First-principles data

When Li substituting for Cu in Ca4Cu [Cc] (1 in 6) is calculated with PBEsol, the density of states within about 0.4 eV of the Fermi level is 0.985 states/eV per atom.